{"formula": "Cl atom loss from gaseous ZnCl2(NH3) to form ZnCl(NH3)", "xc": "ωB97M-V//ωB97X-D3(BJ)", "remark": "not checked against measurements", "bond dissociation energy at 0 K [eV]": 4.66}
{"formula": "substitutional Cl at the O site in a-InGaZnO with In:Ga:Zn = 2:3:1", "case": "mean of the values at the individual sites", "xc": "DFT-r2SCAN", "remark": "a learned potential made the glass; not checked against measurements; some of its traps are shallow in r2SCAN, and may ionise in a larger cell", "(+1/-1) level's depth below the conduction band minimum [eV]": -0.68}
{"formula": "amorphous In-Ga-Zn oxide (In:Ga:Zn = 4:2:3)", "case": "Zn atom (bonded to 4 O; 3.28 Å from the defect) at an O vacancy holding two H (charge 0; as two H on metals; the missing O was bonded to 3 In and 1 Zn; nearest metals Zn at 2.1 Å, In at 2.2 Å, In at 2.3 Å, In at 2.5 Å and Zn at 3.1 Å)", "xc": "HSE06 on r2SCAN geometries", "remark": "such values missed their lab check; a learned potential made the glass", "⁶⁷Zn quadrupole coupling constant (C_Q) [MHz]": 15.9}
{"formula": "amorphous In-Ga-Zn oxide (In:Ga:Zn = 2:1:1)", "case": "Zn atom (bonded to 5 O; 2.48 Å from the defect) at interstitial H (charge -1; as a hydroxyl; nearest metals Zn at 2.5 Å, Zn at 2.6 Å, Ga at 2.7 Å, In at 2.8 Å and Ga at 3.0 Å)", "xc": "DFT-r2SCAN", "remark": "such values missed their lab check; a learned potential made the glass; the structure isn't a minimum in HSE06; metals trap two of the electrons, and in HSE06 such forms are almost never as stable as charge +1; includes a lasting rearrangement of the glass", "⁶⁷Zn quadrupole coupling constant (C_Q) [MHz]": -25.1, "asymmetry parameter of the nuclear quadrupole interaction": 0.67}